First-principles data

* LaAl2GaO6 [R3]: HSE06 computed direct band gap 5.801 eV
* NaZn3Al [P6/mmm]: PET-MAD-S 1.6 (machine-learned potential) formation energy -0.01 eV/atom